First-principles data

When CuLa$_{4}$O$_{7}$ (C2/m) (uniaxial strain ε = -0.8% along [100]) is calculated with WC, the D(E) averaged from about 0.4 eV below to about 0.4 eV above E$_{F}$ is 0.063 states/eV per atom.